Task: estimate the hybrid DFT (HSE06) result for the Bi$_\text{Si}$–Pt$_\text{Si}$ pair in elemental silicon (charge 0, spin 1/2, about Cs symmetry, nucleus: Si with 4 Si at 2.35 to 2.36 Å, 5.6 Å from the atom with the most spin) (remark: the ground state is unsure).
Answer: integrated spin magnetization in the atom's Voronoi volume 0.032 electrons, local s-channel spin population (PAW-sphere projection) 0.003 electrons, p contribution to the site's PAW-sphere spin magnetisation 0.012 electrons and d contribution to the site's PAW-sphere spin magnetisation 0.001 electrons

Q: What does RPBE at r2SCAN's lattice give for the B$_\text{Be}$–B$_\text{Be}$ pair in bromellite (beryllium monoxide) (charge -2, C1 symmetry, local vibrational mode: the 2nd highest of 2) (remark: its lab check passed, but had no case like this)?
A: The mode frequency (harmonic) is 1197 cm-1.

Q: What does hybrid DFT (HSE06) give for an In vacancy with added 2 H near the interface of amorphous HfO2 on amorphous In2O3 (0.8 Å into the amorphous In2O3 from interface 1) (remark: one site in one model; includes a wider rearrangement of the stack; not checked against measurements)?
A: The BE (positive if bound) vs. 2 separate interstitial H 4.9 Å into a-In$_{2}$O$_{3}$, E$_{F}$ set at the a-In$_{2}$O$_{3}$ VBM is -1.01 eV and the binding energy relative to 2 separated H interstitials 4.9 Å deep in amorphous In$_{2}$O$_{3}$ (positive for binding), with the Fermi level at the a-In$_{2}$O$_{3}$ midgap is -0.95 eV.

Task: estimate the DD-r2SCAN result for the W$_\text{Hf}$–H$_\text{i}$ pair in hafnium zirconate (#7) (total magnetic moment 1 μB for q = +2 and 2 μB for q = +1, metastable configuration at q = +2) (remark: the pair isn't bound at some charges).
Answer: charge-state transition level (+2/+1) referenced to the VBM 3.29 eV and charge-state transition level (+2/+1) under the CBM 3.04 eV

Task: estimate the r2SCAN+rVV10 result for the reaction O-Zr(NEtMe)3* + H → O-Zr(NEtMe)2(NMeCHMe)* + H2 (hydrogen abstraction by a radical; following O-H* + Zr(NEtMe)4 → O-Zr(NEtMe)3* + HNEtMe; the grafted Zr is bonded to one O and one OH of the surface) on α-cristobalite SiO2(101) with 4.9 single silanols per nm² (1.63 nm² cell) (remark: the saddle may be that of another motion; so low a frequency is only rough).
Answer: lower bound on the magnitude of the TS imaginary frequency 116 cm-1

Q: What does binary-encounter-Bethe (BEB) theory on G0W0 levels//ωB97X-D3(BJ) give for gaseous Ga(allyl)Me (name: (allyl)(methyl)gallium) (remark: not checked against measurements)?
A: The total cross section for ionization by electron impact at 8 eV is 0.165 Å², the total cross section for ionization by electron impact at 10 eV is 0.715 Å², the total cross section for ionization by electron impact at 12 eV is 1.49 Å², the total cross section for ionization by electron impact at 15 eV is 3.16 Å², the total cross section for ionization by electron impact at 20 eV is 6.55 Å² and the total cross section for ionization by electron impact at 30 eV is 11.2 Å².

Q: What does DD-r2SCAN give for the Mg$_\text{Al}$–Cu$_\text{i}$ pair in α-aluminium oxide (energetically preferred configuration in each charge state) (remark: the supercell may bias an open shell's anisotropy; not checked against measurements)?
A: The lowest principal value of the elastic dipole tensor for q = +1, E$_{F}$ = E$_{VBM}$ (positive = expansive) is 11.9 eV, the second-largest principal value of the elastic dipole tensor P$_{ij}$ at q = +1 with the Fermi level at the valence band edge (positive sign for expansion) is 16.0 eV and the P$_{1}$ in the +1 charge state for E$_{F}$ = E$_{v}$ (elastic dipole principal values ordered P$_{1}$ ≥ P$_{2}$ ≥ P$_{3}$, positive for dilatation of the crystal) is 38.6 eV.

Task: estimate the harmonic transition-state theory on optB88-vdW//rev-vdW-DF2 result for Rh(acac)(CO)$_{2}$(ads) → Rh(CH$_{3}$C(O)CHC(CH$_{2}$)O)(CO)$_{2}$(ads) + H(ads) on Rh(211) at a preadsorbed O coverage of 7.9 nm⁻² (1.78 nm² cell, acac: acetylacetonate) (remark: the same calculation in rev-vdW-DF2 missed its lab check on clean surfaces' barriers; the layer rearranges into a higher form than its reference, and a lower one may exist; may be too fast, as any rise to the separated fragments isn't counted).
Answer: log10 of the reactive sticking coefficient at 300 °C, neglecting site blocking by the layer -0.8